Simulation summary

Compound, Space group, System, Method, Remark, Second-highest principal plasma energy divided by the highest
Au2GaAl3, Pn-3m, -, DFT-r2SCAN, -, 1
SnSbTe, "P3m1, trigonal", "wavelength: 300, thickness: 10", DFT-PBEsol, "only rough, in a semimetal", 1